Computed values

Crystal; Space group; System; Functional; Result
SrZn2N2; P-3m1, #164; -; G0W0 with the Wannier-Mott model (from r²SCAN); energy of the lowest direct exciton by G0W0 and the Bethe-Salpeter equation 1.62 eV
LiCoF4; Cc, #9; -; r2SCAN; lead of parallel spins over the best other order -40 meV per magnetic atom
Ti2SnB; R-3m, #166; -; BEEF-vdW; net moment 0.00 μB/atom
K2Fe5O8; P-3, #147; -; r²SCAN+U; "largest atomic moment 3.90 μB; magnetisation 0.17 T; size of the spin polarisation at Fermi level 41 %; lead of parallel spins over the best other order -217 meV per magnetic atom"
LiCaPb; P-6m2, #187; -; PBE; energy of formation -0.48 eV/atom
Li7P5; R3m; -; LAK; net moment 0.00 μB/atom
LiTlO2; I41/amd, #141; -; r2SCAN; electronic permittivity by r2SCAN 5.93
Au4In3Sn3; P3m1; -; r2SCAN; "density 10.46 g/cm³; energy above competing phases 6 meV/atom; cohesive energy 3.27 eV/atom; states at Fermi level 0.32 per eV per atom"
Ba2FeSbO6; R-3m, #166; -; r2SCAN; "largest atomic moment 3.94 μB; magnetisation 0.00 T; lead of parallel spins over the best other order -26 meV per magnetic atom"
Ti2VB4C; P63/mmc, #194; -; r2SCAN; "shear modulus 238.4 GPa; Young's modulus 552 GPa"
Gd2Nb3N5; P63/mmc, #194; -; r2SCAN; volume 12.0 Å³/atom
NaAuSb; Pnma, #62; -; r2SCAN; energy of formation -0.41 eV/atom
Ba3Mo2O5I2; I4/mmm; -; r2SCAN; volume 21.2 Å³/atom
Cs3Au2I; Cmmm, #65; -; r²SCAN+rVV10; energy of formation -0.79 eV/atom
CdClF; P213; species: Cl2, start: crystal; r2SCAN; mass that the first step gives off as Cl2 21.2 %
double perovskite Cs2AgAsCl6; -; -; HSE06, on r²SCAN's cells; HSE06 gap's slope with pressure -84.4 meV per GPa
MgSn2P2; R-3m, #166; -; rev-vdW-DF2; "density 4.71 g/cm³; energy above competing phases 45 meV/atom; states at Fermi level 0.24 per eV per atom"
La2NiFeO6; C2/m, #12; -; PBE+U; density 6.60 g/cm³
TaMoN2; P-6m2, #187; -; r2SCAN; volume 10.4 Å³/atom
LiMn2InO4; Cmmm, #65; -; r²SCAN+U; "largest atomic moment 4.26 μB; magnetisation 0.00 T; lead of parallel spins over the best other order -53 meV per magnetic atom"
MnTiO4; I41md; -; r2SCAN; bulk modulus 242 GPa
Cs5Ni2B3O10; P2, #3; -; r²SCAN+U; volume 22.4 Å³/atom
Na2CuFe2O6; P1, #1; -; r2SCAN; volume 11.0 Å³/atom
SrCaTc2O6; Pmn21, #31; -; r2SCAN; "largest atomic moment 1.51 μB; magnetisation 0.00 T; lead of parallel spins over the best other order -284 meV per magnetic atom"